| formula | space group | system | method | remark | result | observed |
|---|---|---|---|---|---|---|
| La2Ni4Sb2CN | C2/m | -0.75% uniaxial strain along [010] | r2SCAN+SOC | - | N(E) within ~0.2 eV of E$_{F}$ 0.676 states/eV per atom | - |
| ordered Cd$_{0.4}$Hg$_{0.6}$S$_{0.4}$Te$_{0.6}$ | #8 | - | HSE06 | - | calculated E$_{g}$ (direct) 0.236 eV | - |
| OSr | #194 | +2% (11-20) biaxial strain | TASK | - | calculated E$_{g}$ (direct) 5.009 eV | unstrained OSr (phase not stated): smallest direct gap 5.79 eV (2 K, at X) |
| Au$_{5}$Cr | #12 | uniaxial strain ε = -1% along [001] | PBEsol | - | N(E) within ~0.4 eV of E$_{F}$ 0.437 states/eV per atom; max. atomic spin moment m$_{s}$ 3.520 μB; strain energy 0.735 meV atom⁻¹; uniaxial normal stress (compression negative) -1.341 GPa | - |
| ZrPd2Cu | I4/mmm | -3% biaxial strain in the (110) plane | r2SCAN | - | calculated band gap 0.0 eV | - |
| TlInSe | C2/m | +1.5% biaxial strain in the (001) plane | r2SCAN | - | volume 31 Å³ per atom | - |
| In$_{2}$Ta$_{3}$Zr$_{3}$ | #107 | - | MACE-MPA-0 (machine-learned potential) | - | incompressibility 109 GPa | - |
| Al$_{4}$CuNiRu$_{2}$ | #99 | - | r2SCAN+rVV10 | - | N(E) within ~0.2 eV of E$_{F}$ 0.430 states/eV per atom | - |
| KMnAs | P4/nmm | at 4.5 GPa | PBEsol | - | N(E) within ~0.2 eV of E$_{F}$ 0.536 states/eV per atom; spin polarization near E$_{F}$ 12.27 %; G$_{Hill}$ 22.72 GPa; Hill-averaged Young's modulus 59.05 GPa; C$_{11}$ 91.73 GPa; C$_{12}$ 66.86 GPa | - |
| BiLiO$_{6}$Sc$_{2}$ | #146 | ordering with R3 symmetry, 12% of pairs unlike | PBEsol | - | C$_{44}$ 43.28 GPa; maximum zone-centre vibrational frequency of the computational cell 694.3 cm-1; energy relative to the R3 ordering with 100% unlike pairs 55.64 meV atom⁻¹; VRH Poisson's ratio 0.276; longitudinal sound velocity v$_{l}$ (polycrystalline) 5.429 km s⁻¹; transverse elastic wave velocity in the polycrystal 3.020 km s⁻¹ | - |
| NiPdSe$_{4}$Sr$_{2}$ | #12 | - | HSE06 | - | calculated E$_{g}$ (direct) 1.399 eV | - |
| CoIr$_{7}$Ru$_{4}$ | #5 | ε = -3.6% along [010], all other strain components zero | PBEsol | - | N(E) within ~0.4 eV of E$_{F}$ 0.929 states/eV per atom; strain energy 43.60 meV atom⁻¹; uniaxial normal stress (compression negative) -30.61 GPa | - |
| cubic Laves phase Co$_{2}$Y | #227 | -0.8% (111) biaxial strain | PBEsol | - | N(E) within ~0.2 eV of E$_{F}$ 1.326 states/eV per atom; spin polarization near E$_{F}$ -39.15 %; max. atomic spin moment m$_{s}$ 0.961 μB; strain energy 1.070 meV atom⁻¹; direction-averaged in-plane stress σ$_{ip}$ (positive for tension) -1.300 GPa | - |
| ordered AlP$_{0.5}$Sb$_{0.5}$ | #26 | - | LDA | - | calculated band gap 0.8 eV | - |
| AsLa$_{4}$P$_{2}$Se | #10 | - | PBEsol+SOC | - | N(E) within ~0.2 eV of E$_{F}$ 0.289 states/eV per atom | - |
| Pt$_{4}$SSe$_{9}$W | #156 | - | PET-OMat-S (machine-learned potential) | doubtful: it includes the strain energy of another functional's geometry | E$_{form}$ -0.3 eV per atom | - |